DFT results

SrTi₂SnO₆ (space group #160)
functional: HSE06
calculated band-gap energy: 2.57 eV

CaInAlS₄ (space group #82)
functional: r2SCAN, for one domain at 0 K
unsigned longitudinal piezoelectric modulus d in the c direction: 0.0 pC/N

SrTiSiO₅ (space group #15)
functional: r²SCAN
ΔEf: -3.31 eV/atom

LiYF₄ (space group #125)
functional: HSE06
calculated band-gap energy: 9.74 eV
measured: LiYF4 (scheelite, I41/a): band gap = 10.3 eV (single crystal)

TiW2B4 (space group Immm)
functional: PBEsol
theoretical density: 11.54 g/cm³
density of states at the Fermi energy: 0.32 per eV per atom

Pd2CuGa (space group I4/mmm)
functional: PBEsol
theoretical density: 10.66 g/cm³
density of states at the Fermi energy: 0.24 per eV per atom

Sr₂La₂Sb₃ (space group #199)
functional: r²SCAN
ΔEf: -1.32 eV/atom

K₂SnS₃ (space group #36)
functional: r2SCAN+rVV10
average volume per atom: 28.8 Å³/atom

SrCa(TeO3)2 (space group P21/c)
functional: DD-r2SCANH with spin-orbit coupling
DD-r2SCANH minimum direct gap minus fundamental gap: 0.02 eV

AgBiHgI₆ (space group #149)
functional: r2SCAN+rVV10
average volume per atom: 37.2 Å³/atom

ZnAl (space group #166)
functional: r2SCAN, from the optical spectrum
ħω_p (Drude): 8.76 eV

LiBeSb (space group #216)
functional: r²SCAN
mh* along the heaviest direction: 0.24 m0
VB1–VB2 splitting at the VBM: 0.00 eV
minimum energy separation to the next conduction band for states near the CBM: 0.90 eV
minimum VB1–VB2 splitting over states near the VBM: 0.00 eV